* TaNbC in P3m1, V substituting for Nb, 25% V: DFT-LDA density of states within about 0.4 eV of the Fermi level 0.436 states/eV per atom
* NbCuTe2 in P21/m, (001) surface, 6.9 Å film: r2SCAN meta-GGA surface energy 0.54 J/m²